[PBEsol] AlN in Fm-3m: energy difference ΔE with respect to the zincblende phase = 81.13 meV per atom
[GFN1-xTB (tight binding)] B1 SiC: energy difference ΔE with respect to the zincblende phase = 842.2 meV per atom